ruarsite (RuAsS) [P2_1/c]
functional: DFT-HSE06
net spin moment: 0.00 μB per atom

LiY5Mo2O12 [Cm]
functional: r²SCAN+U
E_form: -3.28 eV atom⁻¹

S4 Sb1 Y6 [Cmcm]
functional: DFT-r2SCAN
elongation of the Wulff shape: 1.13
equilibrium crystal shape (ECS) flatness: 1.079
Wulff area fraction of the main facet family: 50 %
average surface energy of the equilibrium crystal shape: 0.83 J/m2
energy of formation for a particle 5 nanometres in size: -1.742 eV atom⁻¹
particle sphericity from the Wulff construction: 0.87

Ge1 Li1 Sb1 Te3 (10-2) [P1]
functional: DFT-r2SCAN
surface energy per unit area: 0.22 J/m2

TaNb4W4 [I4/mmm]
functional: DFT-r2SCAN
bulk modulus B: 233 GPa

Ba2 Mn1 O4 [Pnma]
functional: DFT-r2SCAN
maximum magnetic moment on an individual atom: 2.17 Bohr magnetons
spontaneous magnetization: 0.00 T
energy by which FM order is favored over the best competing order: -8 meV per magnetic atom

Ba1 Mg2 O7 Si2 [Cmcm]
functional: DFT-r2SCAN
modulus of rigidity: 33 GPa
E: 87 GPa

Cr1 O16 Sn7 (10-1) [Immm]
functional: DFT-r2SCAN
ionization energy: 6.35 eV